Computed values

| crystal | space group | system | functional | remark | result |
|---|---|---|---|---|---|
| Ga$_5$NPAs$_3$ | Imm2, no. 44 | - | DFT-PBEsol | - | calculated gap between filled and empty levels 0.080 eV |
| stannite CdCu$_2$GeSe$_4$ | - | boron-on-germanium substitution (B$_\text{Ge}$), 1 in 8 | DFT-PBEsol | - | calculated gap between filled and empty levels 0.000 eV |
| AuAgCs$_2$Te$_2$ | P-6m2, no. 187 | - | optB88-vdW | - | calculated gap between filled and empty levels 0.000 eV |
| WMoS2Te2 | Pm | neutral W vacancy (site 1 of 2), 24-atom cell | r2SCAN+rVV10 | - | calculated gap between filled and empty levels 0.000 eV |
| Ga$_4$Te$_2$SeS | - | neutral vacancy on the gallium sublattice (V$_\text{Ga}$) (site 7 of 8) in a sheet, 32-atom cell | DFT-HSE06 | - | calculated gap between filled and empty levels 0.000 eV |
| GeAs$_2$Te$_4$ | R-3m, no. 166 | phosphorus-on-germanium substitution (P$_\text{Ge}$), 1 in 4 | r2SCAN+rVV10 | - | calculated gap between filled and empty levels 0.000 eV |
| Mo$_2$S$_3$Se | R3m, no. 160 | neutral vacancy on the selenium sublattice (V$_\text{Se}$) (site 1 of 2), 36-atom cell | r2SCAN+D3(BJ) | - | calculated gap between filled and empty levels 0.185 eV |
| Nb$_2$CuO$_6$ | P-1, no. 2 | gold-on-copper substitution (Au$_\text{Cu}$), 1 in 4 | DFT-HSE06 | not the ground state | calculated gap between filled and empty levels 2.001 eV; net spin moment of the cell 2 μB; largest spin moment on one atom 0.774 μB |
| BaBF$_5$ | Pmn2$_1$, no. 31 | silicon-on-boron substitution (Si$_\text{B}$), 1 in 4 | GW (G0W0 from r2SCAN) | - | calculated gap between filled and empty levels 5.341 eV |
| ZnCdO$_2$ | Cm, no. 8 | gallium-on-cadmium substitution (Ga$_\text{Cd}$) (site 4 of 4), 1 in 8 | SG4 | - | calculated gap between filled and empty levels 0.000 eV |
| Sr$_2$OTe | P4/nmm, no. 129 | phosphorus-on-tellurium substitution (P$_\text{Te}$), 1 in 8 | HISS | - | calculated gap between filled and empty levels 1.579 eV; net spin moment of the cell 1 μB |
| SnCd$_2$Br$_6$ | C2/m, no. 12 | neutral vacancy on the tin sublattice (V$_\text{Sn}$), 36-atom cell | HSE06+D3(BJ) | - | calculated gap between filled and empty levels 1.538 eV |
| B$_8$PAs$_6$Sb | Cm, no. 8 | neutral vacancy on the boron sublattice (V$_\text{B}$) (site 4 of 8), 32-atom cell | DFT-HSE06 | - | calculated gap between filled and empty levels 0.000 eV |
| GeNO$_2$ | Pm, no. 6 | neutral vacancy on the germanium sublattice (V$_\text{Ge}$) (site 1 of 2), 32-atom cell | HSE06+D3(BJ) | - | calculated gap between filled and empty levels 2.293 eV; net spin moment of the cell 4 μB; largest spin moment on one atom 0.974 μB |
| Hf$_5$S$_8$Se$_2$ | P3m1, no. 156 | nitrogen-on-sulfur substitution (N$_\text{S}$) (site 6 of 8), 1 in 24 | HSE06+D3(BJ) | - | calculated gap between filled and empty levels 0.000 eV |
| Ga$_3$AgAs$_2$Se$_2$ | P-4m2, no. 115 | lead-on-gallium substitution (Pb$_\text{Ga}$) (next to 2 As and 2 Se), 1 in 12 | DFT-HSE06 | - | calculated gap between filled and empty levels 0.000 eV |
| GeS$_2$ | I-42d, no. 122 | platinum-on-germanium substitution (Pt$_\text{Ge}$), 1 in 10 | DFT-HSE06 | - | calculated gap between filled and empty levels 1.082 eV; net spin moment of the cell 2 μB; largest spin moment on one atom 0.647 μB |
| TlRbBr$_3$ | R-3, no. 148 | - | CAM-B3LYP | - | calculated gap between filled and empty levels 4.471 eV |
| zincblende GaP | - | selenium-on-gallium substitution (Se$_\text{Ga}$), 6.25% Se | DFT-HSE06 | - | calculated gap between filled and empty levels 0.639 eV; net spin moment of the cell 1 μB; largest spin moment on one atom 0.321 μB |
| ε-InSe | - | silver-on-indium substitution (Ag$_\text{In}$) (site 1 of 2), 1 in 16 | DD-PBE0 | - | calculated gap between filled and empty levels 0.457 eV |
| Ge$_{11}$Si | P31m, no. 157 | - | DFT-PBEsol | - | calculated gap between filled and empty levels 0.000 eV |
| Zn$_3$HgSe$_2$Te$_2$ | R3m, no. 160 | - | AM05 | - | calculated gap between filled and empty levels 0.000 eV |
| RbPbAs | P63mc | neutral Pb vacancy, 24-atom cell | DFT-HSE06 | - | calculated gap between filled and empty levels 0.000 eV; net spin moment of the cell 2 μB; largest spin moment on one atom 0.440 μB |
| Sn$_2$Ge$_2$SSe$_7$ | Pm, no. 6 | gallium-on-germanium substitution (Ga$_\text{Ge}$) (next to 2 S and 4 Se), 1 in 4 | DFT (LDA) | - | calculated gap between filled and empty levels 0.000 eV |